DFT results

Q: What does DD-PBE0 on HSE06 geometries give for an As substitutional on Al (As_Al) in alpha-Al2O3 (R-3c) (charge -3, spin 1/2, about C1 symmetry, nucleus: O with 3 Al at 1.77 to 1.91 Å and 1 As at 2.01 Å, 2.01 Å from the atom with the most spin) (remark: this charge is never the stable one)?
A: The isotropic ¹⁷O hyperfine constant A_iso is -26.8 MHz, the oxygen-17 anisotropic hyperfine constant b, defined by A∥ = a + 2b is -7.96 MHz, the ¹⁷O quadrupole coupling constant is -1.87 MHz and the N↑ − N↓ in the atom's Voronoi cell is 0.054 electrons.

Q: What does rev-vdW-DF2//r2SCAN+rVV10 give for the reaction OH(surface) + 1/2 F2(g) → F(surface) + 1/2 O2(g) + 1/2 H2(g) on F-exchanged hydroxylated wurtzite ZnO(0001) (initially 5.6 bridging OH per nm², 5.5 OH per nm² converted to F) (1.08 nm² cell) (remark: not checked against measurements; the polar slab has an unscreened field)?
A: The mean differential reaction energy over the range from zero to this coverage is -0.61 eV.

Task: estimate the LDA result for rocksalt Al0.67Sc0.33N with O on 12.5% of the anion sites and compensating vacancies on 4.17% of the cation sites (stress-free, one quasi-random Al30Sc16N42O6 cell) (remark: the same calculation in r2SCAN+rVV10 missed its lab check).
Answer: ΔE relative to wurtzite -5.3 meV per formula unit

Task: estimate the rev-vdW-DF2//r2SCAN+rVV10 result for the reaction BuSH → SBu* + H* (by S-H scission, opening one of the surface's Si-O bonds; BuSH = butanethiol) on a-SiO2 with a surface OH coverage of 4.1 per nm² (1.45 nm² cell) (remark: r2SCAN+rVV10 missed its lab check on barriers; a lower path may exist; one patch of a glass that a learned potential made; the slab has a lower form).
Answer: activation energy from the adsorbed state 1.49 eV and transition-state level, with the zero of energy at the separated reactants 0.60 eV

Task: estimate the transition-state theory on HSE06-D3(BJ)//r2SCAN+rVV10 result for the reaction [C5H7O2]* + Ru(tmm)(CO)3 → [C5H7O2]Ru(tmm)(CO)2* + CO (Ru(tmm)(CO)3 = tricarbonyl(trimethylenemethane)ruthenium) at a full inhibitor layer of acetylacetone (enol) (bound by Hacac + OH* → C5H7O2* + H2O; 2.8 per nm²), less one molecule per cell, on native cobalt oxide, modelled as wurtzite CoO(0001) with 5.7 bridging OH/nm² (1.40 nm² cell, gas at 10 Pa) (remark: not checked against measurements; a higher saddle may lie on the way; other bonds change too; with estimated vibrations).
Answer: log10 of the site-normalised net rate (s⁻¹) at 150 °C, parallel reactions not considered -25.7, log10 of the site-normalised net rate (s⁻¹) at 250 °C, parallel reactions not considered -21.0 and log10 of the site-normalised net rate (s⁻¹) at 350 °C, parallel reactions not considered -17.8

Task: estimate the optB88-vdW//rev-vdW-DF2 result for Al(CH2CHCH2)I adsorbed on Al/Ni-terminated NiAl(110) (remark: the same calculation in rev-vdW-DF2 missed its lab check).
Answer: formation energy ΔEf with respect to solid aluminum and gaseous CH4, HI and H2 0.48 eV

Q: What does harmonic transition-state theory on RPBE//rev-vdW-DF2 give for the elementary step Ti(NH2)F* → Ti(NH)F* + H* at the N/Ti-terminated (100) surface of TiN (remark: the barrier may be too low, as DFT didn't follow the whole path)?
A: The base-10 logarithm of the forward reaction rate constant in s⁻¹ at 200 °C is 5.1, the base-10 logarithm of the forward reaction rate constant in s⁻¹ at 300 °C is 6.4, the base-10 logarithm of the forward reaction rate constant in s⁻¹ at 400 °C is 7.4 and the log10 of the reverse rate constant in s⁻¹ at 300 °C, per site at unit coverages is 10.8.

Q: What does optB88-vdW//rev-vdW-DF2 give for an adlayer of TaCp on N-terminated ε-TaN(10-11) (1.96 nm² cell) (remark: not checked against measurements)?
A: The E_f per adsorbate at 3.6 nm⁻² (average, referenced to Ta(s), CH4(g) and H2(g)) is 3.94 eV and the E_f per adsorbate at 4.1 nm⁻² (average, referenced to Ta(s), CH4(g) and H2(g)) is 4.10 eV.

Task: estimate the one-shot HSE06 on r2SCAN+rVV10 orbitals and geometries result for an unsupported 8-cation-layer HfO2 (100) slab cleaved from the tetragonal P42/nmc phase (indexed on a 3.6 × 3.6 × 5.2 Å cell, with 1 × (O added as a peroxide) on each face per 37 Å² cell) (remark: not checked against measurements; it may have no barrier to the lower form; only metastable; the k-mesh can miss a band edge).
Answer: depth of the bulk conduction band minimum below the mean vacuum level of the two faces 1.44 eV

Q: What does optB88-vdW//rev-vdW-DF2 give for NH3* + Cl* → NH2* + HCl* on Si-terminated RhSi(011) (MnP-type, b < a < c) (remark: not checked against measurements)?
A: The energy of reaction with all species adsorbed separately is 1.25 eV.

Q: What does scalar-relativistic r2SCAN give for an isolated neutral P–Ba atom pair (lowest electronic state found, the interaction energy over the bare nuclei's repulsion) (remark: not checked against measurements)?
A: The Coulomb screening function at an internuclear distance of 0.25 Å is 0.180, the Coulomb screening function at an internuclear distance of 0.3 Å is 0.144, the Coulomb screening function at an internuclear distance of 0.35 Å is 0.113, the Coulomb screening function at an internuclear distance of 0.4 Å is 0.0907, the Coulomb screening function at an internuclear distance of 0.45 Å is 0.0740 and the Coulomb screening function at an internuclear distance of 0.5 Å is 0.0616.

Q: What does transition-state theory on PBEsol give for a single W adatom at an A step (with a square microfacet) of Pt(111) (remark: the same calculation in r2SCAN+rVV10 missed its lab check on barriers; the adatom is metastable, as it's lower once it enters or rearranges the surface)?
A: The interlayer mass-transport rate per path, hopping mechanism, downward, at 25 °C is 9.2e-13 s⁻¹, the interlayer mass-transport rate per path, hopping mechanism, downward, at 100 °C is 8.2e-08 s⁻¹, the interlayer mass-transport rate per path, hopping mechanism, downward, at 250 °C is 0.036 s⁻¹ and the interlayer mass-transport rate per path, hopping mechanism, downward, at 400 °C is 49 s⁻¹.